According to PET-MAD-S 1.6 (machine-learned potential), Ag2GeMgSe4 (P1, triclinic) has a V/N of 25.9 Å³ per atom. At the WC level, C6Ta3Ti2W (P-3m1, trigonal) (uniaxial strain ε = +1% along [11-20]) shows an electronic density of states near the Fermi level (within about 0.4 eV) of 0.335 states/eV per atom.